{"formula": "AgBC4PN3", "sg": "R3m, no. 160", "case": "+2.4% strain along the [11-20] axis, no transverse cell relaxation", "xc": "HSE06+BSE", "binding energy E_b of the lowest-energy direct exciton [eV]": 2.945, "first bright exciton energy E_X [eV]": 3.601}
{"formula": "PbSnSr8O12", "sg": "R-3, no. 148", "case": "uniaxial strain ε = +2% along [11-20]", "xc": "r2SCAN", "median of the energy distribution of optical transitions [eV]": 8.629, "strain-induced change in total energy [meV/atom]": 1.857, "uniaxial stress (tension positive) [GPa]": 1.983}
{"formula": "Ag5V", "sg": "P2/m, no. 10", "case": "at p = 1.5 GPa", "xc": "r2SCAN", "mean atomic volume [Å³ per atom]": 17.0}
{"formula": "PbZn2Se4", "sg": "I-42m, no. 121", "xc": "MS1", "directional harmonic mean hole mass ⟨1/m_h*⟩⁻¹ [m0]": 0.225}